Relaxed structures from a DFT study of a Ge vacancy near the interface of SiO2 on Ge(001)

They can include metastable forms and reference structures, such as a clean host or a free molecule. Learned potentials proposed many of the starting structures, and made any amorphous part.

A periodic cell (Ge95H4O71Si30, charge +4), relaxed in r2SCAN:
200
Lattice="11.3532 0 0 0 11.3532 0 -0.0758 -0.4005 28.642" pbc="T T T"
O 8.064 7.949 0.064
O 11.329 5.67 0.396
O 5.6 11.204 0.373
Ge 9.851 10.112 0.548
Ge 6.891 6.856 0.775
Ge 10.253 4.355 0.86
Ge 6.694 1.097 0.982
Ge 3.668 3.697 1.003
Ge 4.488 10.011 1.019
Ge 2.009 1.847 1.059
Ge 1.135 6.791 1.107
Ge 11.149 8.576 2.144
Ge 8.414 5.471 2.179
Ge 8.444 11.226 2.235
Ge 0.041 2.698 2.305
Ge 5.463 2.72 2.35
Ge 2.718 5.451 2.412
Ge 5.626 8.301 2.355
Ge 2.822 11.277 2.376
Ge 9.861 1.298 3.635
Ge 9.803 7.025 3.562
Ge 1.302 9.816 3.639
Ge 7.012 4.102 3.653
Ge 4.158 6.921 3.724
Ge 7.08 9.768 3.685
Ge 4.21 1.263 3.845
Ge 1.302 4.114 3.842
Ge 8.437 2.696 5.107
Ge 5.609 5.513 5.144
Ge 11.202 5.613 5.123
Ge 2.719 8.385 5.106
Ge 11.264 11.231 5.12
Ge 2.759 2.691 5.244
Ge 8.456 8.352 5.153
Ge 5.649 11.166 5.187
Ge 9.821 4.154 6.525
Ge 7.011 6.949 6.547
Ge 1.309 6.976 6.549
Ge 4.156 9.774 6.538
Ge 1.32 1.261 6.571
Ge 7.047 1.273 6.564
Ge 4.199 4.115 6.595
Ge 9.858 9.793 6.551
Ge 11.261 2.723 7.945
Ge 5.611 2.673 8.017
Ge 8.416 5.537 7.992
Ge 2.76 5.559 7.981
Ge 5.58 8.366 7.964
Ge 11.266 8.385 8.012
Ge 2.743 11.193 7.986
Ge 8.419 11.189 8.009
Ge 9.849 1.312 9.35
Ge 4.177 1.225 9.415
Ge 1.335 4.113 9.376
Ge 7.013 4.121 9.415
Ge 4.181 6.978 9.4
Ge 9.827 6.957 9.412
Ge 1.34 9.794 9.421
Ge 6.944 9.781 9.428
Ge 11.252 -0.11 10.798
Ge 2.793 2.677 10.826
Ge 8.428 2.66 10.802
Ge 11.277 5.517 10.803
Ge 5.593 5.559 10.819
Ge 2.785 8.409 10.845
Ge 8.392 8.39 10.835
Ge 5.474 11.127 10.938
Ge 7.022 1.201 12.192
Ge 1.254 1.354 12.211
Ge 4.211 4.112 12.218
Ge 9.88 4.054 12.187
Ge 1.358 6.959 12.161
Ge 9.809 9.861 12.197
Ge 6.963 6.992 12.269
Ge 3.954 9.811 12.515
Ge -0.002 8.517 13.48
Ge 5.772 2.752 13.557
Ge 2.776 5.53 13.589
Ge 8.505 5.55 13.577
Ge 8.377 -0.157 13.72
Ge 11.237 2.662 13.791
Ge 5.503 8.329 13.826
Ge 9.933 7.067 14.791
Ge 7.228 4.091 15.011
Ge 1.206 4.343 15.039
Ge 1.489 9.813 14.956
Ge 9.785 1.235 15.198
Ge 4.081 6.832 15.211
Ge 6.928 9.806 15.18
Ge 4.514 1.76 15.379
Ge 2.685 2.931 16.299
Ge 5.502 5.13 16.33
Ge 0.322 6.304 16.277
Ge 8.675 8.472 16.284
Ge 2.225 7.926 16.378
Ge 8.873 3.061 16.545
O 4.47 3.558 16.467
Ge 11.04 10.899 16.509
Ge 5.632 -0.039 16.659
H 10.005 4.08 16.651
O 10.046 9.47 16.797
O 6.848 0.945 17.469
O 8.217 7.486 17.659
O 6.319 5.59 17.829
O 10.825 6.06 17.797
H 2.539 8.317 17.817
O 2.269 2.283 17.863
O 4.643 10.476 17.868
O 5.704 8.088 18.077
O 0.012 -0.03 18.181
O 8.44 2.772 18.23
Si 6.876 7.011 18.432
Si 7.137 1.938 18.735
O 1.163 4.441 18.792
Si 5.221 9.379 18.94
O 5.919 2.936 19.018
Si 2.204 3.275 19.164
Si 0.118 5.594 19.22
O 3.621 4.012 19.338
O 9.017 10.618 19.292
Si 10.618 10.747 19.527
O 6.509 9.968 19.681
O 0.858 6.877 19.864
O 11.111 9.255 19.868
O 7.237 6.956 20.017
O 4.112 8.897 19.977
O 7.355 1.083 20.073
Si 5.02 3.737 20.085
O 10.33 4.978 20.148
Si 7.717 10.866 20.222
O 1.834 2.4 20.455
O 5.572 5.172 20.5
O 10.926 0.425 20.722
Si 0.544 8.193 20.766
O 9.575 2.636 21.201
Si 6.862 5.847 21.163
O 8.032 4.752 21.311
O 1.899 8.906 21.287
Si 9.556 4.245 21.357
Si 3.437 8.424 21.365
O 4.845 2.937 21.47
O 3.408 6.802 21.484
O 1.753 4.572 21.827
O 7.968 10.531 21.772
Si 10.481 1.465 21.877
Si 1.677 2.928 21.991
O 11.095 7.679 22.078
Si 2.716 5.731 22.494
O 0.374 2.21 22.569
O 6.479 6.4 22.642
O 4.213 9.117 22.598
O 10.305 4.617 22.746
Si 4.246 3.314 22.938
O 9.735 0.637 23.048
O 2.847 2.507 23.009
Si 8.257 0.008 23.138
O 3.929 4.891 23.177
O 7.237 1.247 23.308
O 4.859 0.207 23.502
O 1.788 6.602 23.493
Si 0.383 7.426 23.552
Si 4.36 10.076 23.893
O 5.269 2.793 24.047
Si 5.862 1.296 24.14
Si 9.917 5.192 24.199
O 8.326 5.376 24.166
Si 7.043 6.329 24.168
O 0.636 8.877 24.206
O 10.688 6.588 24.445
O 8.03 10.358 24.381
O 7.496 7.815 24.566
O 2.916 10.246 24.587
O 5.498 9.477 24.893
Si 7.087 9.269 25.109
Si 1.645 9.537 25.259
O 10.234 4.197 25.444
O 6.11 5.721 25.376
O 6.119 1.025 25.729
O 8.294 2.482 26.036
O 2.227 8.353 26.211
O 0.798 10.589 26.176
Si 9.19 3.72 26.576
H 9.538 7.747 26.643
Si 6.873 2.063 26.705
O 7.482 9.289 26.702
Si 6.517 4.978 26.766
O 5.998 3.439 26.862
O 8.147 4.934 26.973
Si 8.602 8.467 27.526
Si 2.436 8.349 27.795
Si 0.831 10.865 27.763
O 9.912 3.223 27.941
O 1.698 0.854 28.048
O 5.908 5.772 28.068
O 7.205 1.434 28.156
H 3.943 3.655 28.213
O 3.953 8.737 28.206
O 2.019 6.91 28.375
O 1.489 9.523 28.456
O 10.781 -0.303 28.561

A periodic cell (Ge95H4O71Si30, charge +3, net moment 1 μB), relaxed in r2SCAN:
200
Lattice="11.3532 0 0 0 11.3532 0 -0.0758 -0.4005 28.642" pbc="T T T"
O 0.045 5.679 0.375
O 5.679 11.213 0.392
Ge 9.855 10.131 0.566
Ge 6.949 6.871 0.782
Ge 10.308 4.377 0.857
Ge 6.736 1.119 1.036
Ge 3.711 3.71 1.037
Ge 4.542 10.035 1.031
Ge 2.063 1.857 1.085
Ge 1.183 6.798 1.134
Ge 11.196 8.594 2.139
Ge 8.477 5.49 2.172
Ge 0.1 2.733 2.3
Ge 5.689 8.329 2.343
Ge 8.495 11.264 2.265
Ge 5.51 2.742 2.382
Ge 2.767 5.473 2.435
Ge 2.898 11.3 2.391
Ge 9.943 1.326 3.65
Ge 9.869 7.039 3.58
Ge 1.369 9.835 3.637
Ge 7.082 4.121 3.663
Ge 4.229 6.946 3.727
Ge 7.143 9.786 3.707
Ge 4.281 1.28 3.888
Ge 1.365 4.127 3.869
Ge 8.519 2.725 5.112
Ge 5.687 5.547 5.14
Ge 11.275 5.636 5.139
Ge 2.791 8.409 5.106
Ge 0.001 11.259 5.118
Ge 8.534 8.383 5.161
Ge 5.74 11.191 5.213
Ge 2.825 2.716 5.266
Ge 9.9 4.171 6.546
Ge 7.096 6.969 6.55
Ge 4.234 9.798 6.548
Ge 1.396 1.284 6.598
Ge 7.162 1.295 6.59
Ge 4.284 4.152 6.598
Ge 1.395 7 6.566
Ge 9.967 9.817 6.55
Ge -0.014 2.746 7.977
Ge 5.71 2.716 8.003
Ge 2.838 5.583 8.004
Ge 8.504 5.572 8.004
Ge 0.013 8.426 8.031
Ge 5.662 8.383 7.966
Ge 2.84 11.226 8.003
Ge 8.586 11.229 8.028
Ge 4.278 1.288 9.402
Ge 10.018 1.31 9.449
Ge 1.416 4.132 9.404
Ge 7.113 4.147 9.417
Ge 4.275 6.999 9.419
Ge 9.93 6.988 9.422
Ge 7.103 9.786 9.366
Ge 1.446 9.833 9.457
Ge 2.869 2.713 10.837
Ge 8.543 2.708 10.809
Ge 0.023 5.571 10.832
Ge 5.684 5.574 10.832
Ge 8.495 8.417 10.849
Ge 5.686 11.196 10.819
Ge 2.898 8.464 10.876
Ge 0.143 -0.057 10.954
Ge 7.103 1.288 12.182
Ge 4.283 4.139 12.219
Ge 9.975 4.096 12.205
Ge 1.479 6.999 12.207
Ge 9.912 9.902 12.214
Ge 7.056 7.004 12.272
Ge 4.285 9.891 12.354
Ge 1.653 1.322 12.483
Ge 11.29 8.391 13.498
Ge 5.572 2.552 13.588
Ge 8.43 5.428 13.592
Ge 2.862 5.554 13.631
Ge 8.464 -0.092 13.69
Ge 0.039 2.725 13.731
Ge 5.632 8.416 13.821
Ge 3.842 1.071 14.643
Ge 9.921 6.877 14.817
Ge 7 3.985 14.97
Ge 9.835 1.397 15.099
Ge 1.395 4.217 15.078
Ge 4.13 6.978 15.2
Ge 7.07 9.874 15.194
Ge 0.894 9.428 15.522
Ge 3.099 2.933 16.262
Ge 0.34 6.06 16.283
Ge 8.812 8.472 16.268
Ge 5.312 -0.154 16.435
Ge 8.696 3.059 16.439
Ge 5.528 5.295 16.354
O 10.36 9.466 16.502
Ge 11.023 -0.137 16.604
Ge 2.192 7.685 16.595
H 9.695 4.154 16.79
O 4.295 4.111 16.855
O 5.987 1.276 17.219
O 6.699 5.697 17.655
O 2.429 2.319 17.789
O 10.738 5.937 17.773
O 8.366 7.825 17.827
O 4.559 10.3 17.775
O 8.243 2.337 17.983
H 2.507 7.965 18.055
O 5.726 7.988 18.072
O 11.191 0.076 18.318
Si 7.043 7.094 18.434
Si 6.77 1.918 18.507
O 1.23 4.496 18.706
Si 5.144 9.26 18.892
O 5.967 3.195 19.02
Si 2.192 3.258 19.098
Si 0.063 5.506 19.192
O 8.86 10.656 19.3
O 3.545 3.92 19.638
Si 10.452 10.739 19.606
O 6.389 9.809 19.738
O 6.899 0.957 19.778
O 10.956 9.227 19.842
O 0.678 6.833 19.878
O 4 8.767 19.894
O 7.361 6.991 20.029
O 10.322 4.764 20.092
Si 5.053 3.853 20.155
Si 7.505 10.874 20.165
O 1.548 2.396 20.3
O 5.524 5.361 20.413
Si 0.409 8.175 20.75
O 10.784 0.302 20.875
Si 6.858 5.895 21.134
O 1.794 8.874 21.215
O 9.439 2.547 21.252
Si 9.476 4.166 21.331
O 7.976 4.737 21.255
Si 3.329 8.37 21.31
O 3.274 6.755 21.477
O 5.133 3.105 21.586
O 7.81 10.748 21.731
O 1.614 4.536 21.806
Si 1.573 2.889 21.854
Si 10.382 1.424 21.963
O 10.987 7.719 22.099
Si 2.579 5.682 22.48
O 4.128 9.098 22.515
O 0.323 2.172 22.561
O 6.459 6.401 22.629
O 2.873 2.415 22.669
O 10.232 4.583 22.704
Si 4.207 3.297 22.906
Si 8.111 0.094 23.163
O 9.617 0.668 23.168
O 3.776 4.84 23.187
O 7.118 1.342 23.402
O 1.664 6.567 23.479
O 4.836 0.126 23.555
Si 0.276 7.412 23.563
Si 4.301 9.988 23.862
O 8.253 5.294 24.138
Si 5.737 1.28 24.233
O 5.014 2.717 24.158
Si 9.847 5.136 24.167
Si 7.014 6.305 24.162
O 0.551 8.83 24.277
O 7.864 10.355 24.321
O 10.573 6.553 24.422
O 2.853 10.164 24.54
O 7.513 7.781 24.556
O 5.418 9.326 24.851
Si 7.02 9.217 25.087
Si 1.603 9.494 25.288
O 10.198 4.142 25.4
O 6.081 5.727 25.384
O 6.051 1.017 25.812
O 8.273 2.455 26.061
O 2.215 8.333 26.245
O 0.81 10.584 26.204
Si 9.179 3.699 26.574
H 9.581 7.876 26.596
Si 6.852 2.064 26.748
O 7.442 9.279 26.672
Si 6.514 4.988 26.776
O 5.989 3.452 26.868
O 8.147 4.929 26.943
Si 8.608 8.514 27.502
Si 2.475 8.367 27.826
Si 0.855 10.871 27.793
O 9.934 3.249 27.933
O 1.732 0.853 28.072
O 5.936 5.782 28.088
O 7.215 1.479 28.205
H 3.995 3.667 28.249
O 3.988 8.808 28.19
O 2.118 6.927 28.436
O 1.509 9.526 28.484
O 10.801 -0.291 28.574
O 8.047 7.511 28.633

A periodic cell (Ge95H4O71Si30, charge +2), relaxed in HSE06:
200
Lattice="11.3532 0 0 0 11.3532 0 -0.0758 -0.4005 28.642" pbc="T T T"
O 0.014 5.701 0.392
O 5.674 11.213 0.413
Ge 9.85 10.13 0.605
Ge 6.953 6.879 0.798
Ge 10.299 4.388 0.885
Ge 6.718 1.124 1.056
Ge 2.046 1.856 1.113
Ge 3.688 3.705 1.064
Ge 1.169 6.802 1.141
Ge 4.537 10.044 1.063
Ge 11.201 8.597 2.144
Ge 8.469 5.491 2.166
Ge 0.093 2.752 2.303
Ge 5.687 8.338 2.337
Ge 8.48 11.285 2.269
Ge 5.497 2.738 2.389
Ge 2.745 5.484 2.438
Ge 2.899 11.304 2.397
Ge 9.862 7.04 3.589
Ge 9.94 1.337 3.658
Ge 7.071 4.125 3.667
Ge 4.224 6.952 3.728
Ge 1.363 9.845 3.651
Ge 7.141 9.791 3.72
Ge 4.273 1.287 3.911
Ge 1.361 4.131 3.888
Ge 8.51 2.732 5.102
Ge 5.68 5.555 5.126
Ge 11.267 5.641 5.129
Ge 2.785 8.411 5.096
Ge 8.529 8.387 5.149
Ge -0.011 11.265 5.111
Ge 5.737 11.194 5.205
Ge 2.816 2.719 5.263
Ge 9.889 4.179 6.541
Ge 7.09 6.974 6.543
Ge 4.224 9.803 6.543
Ge 9.957 9.818 6.55
Ge 1.385 1.287 6.599
Ge 7.159 1.302 6.588
Ge 4.28 4.162 6.595
Ge 1.387 7.004 6.562
Ge 5.704 2.724 7.986
Ge 11.327 2.75 7.963
Ge 2.828 5.589 7.993
Ge 8.492 5.577 7.993
Ge 0.003 8.428 8.017
Ge 5.65 8.386 7.951
Ge 2.829 11.229 7.991
Ge 8.578 11.234 8.019
Ge 4.271 1.294 9.387
Ge 10.01 1.317 9.442
Ge 1.402 4.136 9.392
Ge 7.104 4.15 9.408
Ge 4.272 7.002 9.412
Ge 9.921 6.989 9.409
Ge 1.436 9.835 9.448
Ge 7.096 9.78 9.351
Ge 5.682 -0.146 10.802
Ge 2.864 2.717 10.819
Ge 8.534 2.711 10.798
Ge 0.012 5.572 10.817
Ge 5.675 5.575 10.823
Ge 8.486 8.417 10.835
Ge 0.131 -0.059 10.943
Ge 2.882 8.469 10.87
Ge 7.097 1.289 12.177
Ge 4.273 4.138 12.212
Ge 9.965 4.097 12.189
Ge 1.467 6.995 12.201
Ge 9.897 9.901 12.205
Ge 7.048 7.006 12.257
Ge 4.301 9.882 12.326
Ge 1.642 1.326 12.457
Ge 11.268 8.38 13.482
Ge 5.562 2.551 13.574
Ge 8.42 5.426 13.574
Ge 2.845 5.547 13.619
Ge 8.45 -0.099 13.68
Ge 0.029 2.72 13.718
Ge 5.623 8.413 13.817
Ge 3.839 1.064 14.635
Ge 9.906 6.87 14.814
Ge 6.988 3.989 14.952
Ge 9.827 1.386 15.086
Ge 1.38 4.212 15.071
Ge 4.114 6.97 15.182
Ge 7.053 9.876 15.193
Ge 0.861 9.409 15.51
Ge 3.075 2.922 16.248
Ge 5.507 5.286 16.338
Ge 0.327 6.053 16.278
Ge 8.788 8.463 16.254
Ge 5.304 -0.149 16.43
Ge 8.689 3.06 16.412
O 10.331 9.455 16.481
Ge 11.005 -0.158 16.59
Ge 2.182 7.678 16.575
H 9.698 4.156 16.739
O 4.293 4.082 16.811
O 6.012 1.251 17.236
O 6.642 5.701 17.66
O 2.424 2.329 17.791
O 10.75 5.927 17.782
O 8.332 7.8 17.804
O 4.549 10.303 17.769
O 8.244 2.365 17.966
H 2.492 7.963 18.036
O 5.708 8 18.085
O 11.184 0.04 18.303
Si 7.014 7.089 18.43
Si 6.789 1.917 18.505
O 1.235 4.497 18.729
Si 5.133 9.277 18.894
O 5.97 3.178 19.031
Si 2.21 3.266 19.1
Si 0.072 5.514 19.201
O 8.866 10.627 19.312
O 3.565 3.944 19.608
Si 10.455 10.735 19.607
O 6.376 9.838 19.732
O 6.951 0.969 19.781
O 0.682 6.846 19.881
O 4.001 8.784 19.91
O 10.966 9.234 19.883
O 7.338 6.988 20.024
O 10.342 4.783 20.119
Si 5.057 3.841 20.158
Si 7.513 10.873 20.167
O 1.604 2.4 20.317
O 5.54 5.335 20.451
O 10.783 0.334 20.847
Si 0.423 8.175 20.772
Si 6.869 5.9 21.149
O 1.807 8.876 21.23
O 9.448 2.57 21.263
O 8.002 4.763 21.269
Si 3.341 8.383 21.328
Si 9.496 4.186 21.353
O 3.29 6.769 21.504
O 5.093 3.074 21.576
O 7.808 10.739 21.733
O 1.643 4.537 21.818
Si 1.592 2.893 21.868
Si 10.386 1.435 21.953
O 11.018 7.71 22.123
O 0.33 2.177 22.549
Si 2.601 5.684 22.498
O 4.139 9.114 22.528
O 6.482 6.412 22.642
O 2.864 2.419 22.72
O 10.245 4.586 22.73
Si 4.208 3.29 22.919
O 9.624 0.663 23.145
Si 8.121 0.086 23.16
O 3.798 4.838 23.193
O 7.128 1.33 23.405
O 1.685 6.557 23.5
O 4.839 0.137 23.57
Si 0.303 7.407 23.59
Si 4.314 9.998 23.879
O 8.273 5.316 24.147
Si 5.753 1.282 24.244
O 5.04 2.72 24.154
Si 9.86 5.138 24.194
Si 7.029 6.315 24.179
O 0.579 8.825 24.294
O 7.886 10.351 24.318
O 10.603 6.546 24.445
O 7.519 7.791 24.568
O 2.868 10.166 24.554
O 5.441 9.343 24.855
Si 7.04 9.228 25.104
Si 1.62 9.501 25.311
O 10.197 4.138 25.419
O 6.098 5.736 25.395
O 6.062 1.026 25.817
O 8.278 2.451 26.085
O 0.824 10.593 26.212
O 2.233 8.345 26.263
Si 9.181 3.695 26.6
H 9.601 7.918 26.613
O 7.467 9.303 26.677
Si 6.853 2.071 26.767
Si 6.518 4.991 26.793
O 5.99 3.457 26.858
O 8.148 4.924 26.944
Si 8.62 8.532 27.528
Si 2.47 8.371 27.849
Si 0.846 10.875 27.806
O 9.929 3.258 27.957
O 1.712 0.855 28.096
O 5.945 5.766 28.107
O 7.189 1.491 28.222
O 3.972 8.806 28.23
H 3.978 3.653 28.272
O 2.095 6.93 28.436
O 1.497 9.528 28.49
O 10.782 -0.307 28.562
O 8.037 7.49 28.599

A periodic cell (Ge95H4O71Si30, charge +1, net moment 1 μB), relaxed in HSE06:
200
Lattice="11.3532 0 0 0 11.3532 0 -0.0758 -0.4005 28.642" pbc="T T T"
O 0.013 5.714 0.4
O 5.672 11.217 0.417
Ge 9.855 10.127 0.629
Ge 6.956 6.888 0.806
Ge 10.303 4.396 0.895
Ge 6.724 1.127 1.053
Ge 2.044 1.86 1.123
Ge 3.686 3.707 1.07
Ge 4.539 10.049 1.078
Ge 1.172 6.807 1.155
Ge 8.475 5.502 2.172
Ge 11.209 8.599 2.162
Ge 0.093 2.759 2.312
Ge 5.689 8.343 2.348
Ge 8.479 11.29 2.278
Ge 5.504 2.743 2.386
Ge 2.747 5.486 2.446
Ge 2.9 11.311 2.406
Ge 9.864 7.047 3.606
Ge 9.939 1.343 3.669
Ge 7.07 4.135 3.672
Ge 4.224 6.955 3.738
Ge 7.14 9.796 3.733
Ge 1.366 9.855 3.668
Ge 4.277 1.295 3.916
Ge 1.362 4.136 3.899
Ge 8.507 2.739 5.108
Ge 5.68 5.559 5.135
Ge 11.27 5.646 5.139
Ge 2.788 8.415 5.106
Ge 11.338 11.272 5.123
Ge 8.527 8.392 5.161
Ge 5.734 11.199 5.213
Ge 2.819 2.726 5.27
Ge 9.885 4.186 6.547
Ge 1.383 1.296 6.608
Ge 7.153 1.307 6.596
Ge 4.276 4.169 6.608
Ge 1.385 7.015 6.573
Ge 7.084 6.981 6.556
Ge 4.225 9.807 6.556
Ge 9.95 9.827 6.565
Ge 8.568 -0.111 8.032
Ge 5.697 2.724 7.996
Ge 11.324 2.763 7.969
Ge 2.83 5.603 8.004
Ge 8.488 5.58 7.999
Ge -0.002 8.434 8.026
Ge 5.653 8.392 7.968
Ge 2.822 11.232 7.996
Ge 4.263 1.289 9.398
Ge 9.997 1.335 9.447
Ge 1.401 4.152 9.398
Ge 7.097 4.152 9.415
Ge 4.267 7.017 9.436
Ge 9.918 6.989 9.418
Ge 7.092 9.787 9.379
Ge 1.423 9.85 9.456
Ge 5.666 -0.149 10.825
Ge 2.856 2.725 10.817
Ge 8.519 2.719 10.816
Ge 0.009 5.578 10.833
Ge 5.672 5.572 10.834
Ge 0.105 -0.043 10.942
Ge 8.499 8.418 10.851
Ge 2.858 8.479 10.883
Ge 7.08 1.29 12.189
Ge 4.27 4.125 12.219
Ge 9.955 4.108 12.206
Ge 1.429 7.027 12.221
Ge 9.912 9.899 12.223
Ge 7.059 6.996 12.258
Ge 1.599 1.361 12.45
Ge 4.265 9.888 12.371
Ge 5.543 2.534 13.607
Ge 2.833 5.546 13.597
Ge 8.468 5.474 13.614
Ge 0.029 8.529 13.573
Ge 8.446 -0.098 13.681
Ge -0.02 2.714 13.757
Ge 5.598 8.364 13.798
Ge 3.735 0.962 14.582
Ge 9.934 7.004 14.815
Ge 7.055 3.958 14.945
Ge 9.893 1.259 15.141
Ge 1.334 4.266 15.061
Ge 7.002 9.846 15.133
Ge 4.133 6.909 15.178
Ge 1.493 9.804 15.165
Ge 2.991 2.878 16.211
Ge 5.501 5.193 16.31
Ge 0.359 6.196 16.263
Ge 8.689 8.481 16.291
Ge 5.288 -0.169 16.394
Ge 8.749 2.982 16.408
Ge 2.235 7.844 16.439
Ge 11.049 10.906 16.529
O 4.308 3.944 16.702
H 9.764 4.08 16.726
O 9.976 9.54 16.824
O 6.036 1.218 17.188
O 6.498 5.582 17.737
O 8.192 7.652 17.744
O 2.388 2.32 17.787
O 10.802 6.02 17.776
O 4.56 10.291 17.753
H 2.554 8.09 17.91
O 8.217 2.396 17.983
O 5.587 7.909 18.108
O -0.04 -0.025 18.221
Si 6.896 6.994 18.436
Si 6.769 1.892 18.48
O 1.147 4.439 18.762
Si 5.142 9.261 18.872
O 5.907 3.114 19.027
Si 2.197 3.265 19.092
Si 0.066 5.552 19.198
O 8.933 10.689 19.296
O 3.544 4.028 19.503
Si 10.535 10.747 19.525
O 6.48 9.772 19.592
O 6.928 0.927 19.747
O 0.733 6.848 19.902
O 10.986 9.241 19.894
O 7.266 6.935 20.027
O 4.043 8.881 19.97
Si 4.995 3.807 20.13
O 10.285 4.891 20.116
Si 7.55 10.847 20.102
O 1.72 2.387 20.362
O 5.511 5.261 20.53
O 10.871 0.386 20.746
Si 0.45 8.187 20.772
O 9.478 2.596 21.193
Si 6.84 5.866 21.178
Si 9.492 4.208 21.338
O 7.981 4.74 21.315
O 1.825 8.893 21.252
Si 3.362 8.415 21.35
O 4.933 2.985 21.518
O 3.323 6.796 21.5
O 7.772 10.688 21.683
O 1.674 4.548 21.814
Si 10.409 1.442 21.863
Si 1.61 2.903 21.899
O 11.04 7.717 22.124
O 0.315 2.197 22.521
Si 2.634 5.702 22.484
O 4.141 9.115 22.581
O 10.244 4.584 22.726
O 6.477 6.411 22.668
O 2.809 2.451 22.867
Si 4.188 3.288 22.927
O 9.633 0.631 23.023
Si 8.131 0.058 23.084
O 3.833 4.854 23.177
O 7.154 1.313 23.35
O 1.717 6.566 23.494
O 4.841 0.162 23.565
Si 0.332 7.413 23.584
Si 4.327 10.026 23.907
O 5.108 2.748 24.113
Si 5.792 1.294 24.207
Si 9.877 5.146 24.19
O 8.291 5.338 24.166
Si 7.035 6.322 24.198
O 0.61 8.83 24.293
O 7.919 10.346 24.27
O 10.635 6.547 24.438
O 7.517 7.8 24.59
O 2.887 10.198 24.6
O 5.468 9.391 24.879
Si 7.07 9.256 25.098
Si 1.633 9.509 25.325
O 10.213 4.151 25.422
O 6.109 5.737 25.416
O 6.102 1.035 25.78
O 8.305 2.457 26.083
O 0.818 10.589 26.225
O 2.242 8.349 26.274
Si 9.202 3.704 26.604
H 9.622 7.928 26.627
O 7.52 9.358 26.662
Si 6.878 2.068 26.755
Si 6.531 4.986 26.808
O 6.009 3.449 26.857
O 8.161 4.924 26.956
Si 8.636 8.552 27.531
Si 0.846 10.875 27.819
Si 2.474 8.373 27.862
O 9.948 3.265 27.96
O 1.71 0.856 28.103
O 5.95 5.744 28.128
O 7.201 1.469 28.204
O 3.976 8.807 28.244
H 3.966 3.654 28.275
O 2.096 6.932 28.444
O 1.501 9.53 28.5
O 10.783 -0.309 28.576
O 8.004 7.503 28.564
